Computed values

Compound; Case; Method; Remark; Result
a shorted capacitor of polar (Pca21) Hf0.5Zr0.5O2 (001) between Ti-ended TiC(111) electrodes; 8 cation planes thick, ordered alloy, rock-salt TiC strained to fit the film, abrupt single-domain model, polarization counted from cubic fluorite; PBEsol with a finer k-mesh on r²SCAN+rVV10 geometries; "the same calculation in r2SCAN+rVV10 missed its lab check; includes any change in the interface's bonding"; change in the electron barrier on polarization switching (pointing away from the electrode minus toward it) 0.19 eV
TiN/o-Hf0.5Zr0.5O2/TiN stack in short circuit ((001)-oriented Pca2_1 film, Ti-terminated (111) electrodes); 8 cation planes thick, ordered alloy, rock-salt TiN strained to fit the film, abrupt single-domain model, polarization counted from cubic fluorite, with 1/2 F added for each outermost cation at its top interface, at the top electrode; RPBE on r²SCAN+rVV10 geometries; "the same calculation in r2SCAN+rVV10 missed its lab check; sensitive to spin; includes any change in the interface's bonding"; change in the electron barrier on polarization switching (pointing away from the electrode minus toward it) -0.17 eV
WN/o-ZrO2/WN stack in short circuit ((001)-oriented Pca2_1 film, W-terminated (0001) electrodes); 8 cation monolayers, single-domain state, abrupt contacts to NiAs-type WN strained onto the film, P defined relative to centrosymmetric cubic fluorite; PBEsol on r²SCAN+rVV10 geometries; "the same calculation in r2SCAN+rVV10 missed its lab check; the electrode is strained by up to 6.8%; includes any change in the interface's bonding"; change in the electron barrier on polarization switching (pointing away from the electrode minus toward it) 0.03 eV
a shorted capacitor of polar (Pca21) Hf0.5Zr0.5O2 (111) between V(111) electrodes; 6 cation planes thick, ordered alloy, bcc V strained to fit the film, abrupt single-domain model, polarization counted from cubic fluorite; r²SCAN+rVV10; "this method missed its lab check; an electrode reconstructed; includes any change in the interface's bonding"; "change in the electron barrier on polarization switching (pointing away from the electrode minus toward it) -0.19 eV; change in the electron barrier on polarization switching (pointing away from the electrode minus toward it, scaled to a thick film) -0.18 eV; effective screening length -0.025 Å"
ferroelectric orthorhombic (Pca2_1) HfO2(111) sandwiched between short-circuited Ir(111) electrodes; film: 6 cation layers, single domain, electrodes: FCC Ir strained to film, interfaces: abrupt, polarization reference: cubic fluorite; PBEsol on r²SCAN+rVV10 geometries; "the same calculation in r2SCAN+rVV10 missed its lab check; includes any change in the interface's bonding"; change in the electron barrier on polarization switching (pointing away from the electrode minus toward it) -0.13 eV
IrO2/o-HfO2/IrO2 stack in short circuit ((001)-oriented Pca2_1 film, O-terminated (100) electrodes); 8 cation planes thick, rutile IrO2 strained to fit the film, abrupt single-domain model, polarization counted from cubic fluorite; spin-polarized r²SCAN+rVV10 on geometries relaxed without spin; "the same calculation in r2SCAN+rVV10 missed its lab check; the electrode is strained by up to 5.1%; includes any change in the interface's bonding"; change in the electron barrier on polarization switching (pointing away from the electrode minus toward it) 1.92 eV
capacitor stack at 0 V (film: wurtzite Al0.75Sc0.25N (0001), both electrodes: Hf (0001)); 8 cation planes across the film, ordered cation sublattice with zigzag chains of the minority species, film's in-plane lattice imposed on hcp Hf, no domain walls; LDA on r²SCAN+rVV10 geometries; "the same calculation in r2SCAN+rVV10 missed its lab check; an interface reacted; includes any change in the interface's bonding"; change in the electron barrier on polarization switching (pointing away from the electrode minus toward it) -0.69 eV
a shorted capacitor of wurtzite AlN (0001) between W(111) electrodes; 8 cation planes thick, bcc W strained to fit the film, abrupt single-domain model; RPBE on r²SCAN+rVV10 geometries; "the same calculation in r2SCAN+rVV10 missed its lab check; includes any change in the interface's bonding"; change in the electron barrier on polarization switching (pointing away from the electrode minus toward it) 0.19 eV
wurtzite AlN(0001) thin-film capacitor with its top and bottom Cu(111) electrodes shorted together; 8 cation layers thick, fcc Cu strained to match the film, abrupt interfaces, single domain; PBEsol on r²SCAN+rVV10 geometries; "the same calculation in r2SCAN+rVV10 missed its lab check; includes any change in the interface's bonding"; change in the electron barrier on polarization switching (pointing away from the electrode minus toward it) 0.37 eV
wurtzite Al0.67Sc0.33N(0001) sandwiched between short-circuited B-terminated TiB2(0001) electrodes; 8-cation-plane alloy film, zigzag-chain minority-cation order, AlB2-type TiB2 strained to match, abrupt contacts, single-domain state; PBEsol on r²SCAN+rVV10 geometries; "the same calculation in r2SCAN+rVV10 missed its lab check; the electrode is strained by up to 6.8%; an electrode reconstructed; includes any change in the interface's bonding"; change in the electron barrier on polarization switching (pointing away from the electrode minus toward it) -1.30 eV
a shorted capacitor of polar (Pca21) Hf0.5Zr0.5O2 (001) between W(110) electrodes; 8 cation planes thick, ordered alloy, bcc W strained to fit the film, abrupt single-domain model, polarization counted from cubic fluorite, with Nb in place of all the outermost cations and 1/2 O added for each outermost cation at its top interface, at the bottom electrode; RPBE on r²SCAN+rVV10 geometries; "the same calculation in r2SCAN+rVV10 missed its lab check; includes any change in the interface's bonding"; change in the electron barrier on polarization switching (pointing away from the electrode minus toward it) -0.33 eV
short-circuited Ir/KNbO3/Ir heterostructure (tetragonal P4mm film, all layers (001)-oriented); 17 cation planes thick, ending in KO, fcc Ir strained to fit the film, abrupt single-domain model; RPBE on r²SCAN+rVV10 geometries; "the same calculation in r2SCAN+rVV10 missed its lab check; carriers spilled into the film in r2SCAN+rVV10, so barriers and fields reflect a pinned band edge, not the interface; includes any change in the interface's bonding"; change in the electron barrier on polarization switching (pointing away from the electrode minus toward it) 0.49 eV